Simulation summary

formula  symmetry  system  theory  remark  result
Sc3InAl2N6  P-3m1  neutral In-on-Al antisite, 48-atom cell  TPSSh  -  computed largest energy gap near the Fermi level 1.997 eV; computed energy gap between occupied and unoccupied states 1.997 eV
LiTl2TiCl6  -  (10-10) film, ~12 Å thick, indexed on the ordered crystal's axes, outermost Cl replaced by F  HSE06  doubtful: the result may have an error that comes from the set-up or the analysis  maximum local spin moment 0.712 Bohr magnetons
Ag2ZnSiO4  Pc, monoclinic  Cu-for-Zn substitution, 1 of 4 replaced  PBEsol  -  cell spin magnetic moment 1 Bohr magnetons; maximum local spin moment 0.469 Bohr magnetons
Zn3Se2Te(010) surface  Cc, monoclinic  slab thickness = 6.1 Å  LDA  doubtful: it includes the strain energy of another functional's geometry  E_surf 0.47 J/m2